a single Cu adatom on W(110) with 0.25 ML Au substituted into the top layer was studied in r²SCAN+rVV10 (remark: the added element's arrangement is assumed), where its minimum adatom–W distance at the TS of the lowest-barrier hop equals 2.42 angstrom, its elevation above the unadsorbed surface's outermost atom at the activated state of the easiest hop equals 1.71 angstrom, its Bader charge at the saddle point of the lowest-barrier hop equals 0.02 e and its magnitude of the Hirshfeld atomic spin population N↑ − N↓ of the adatom at the easiest hop's saddle point equals 0.00 μB.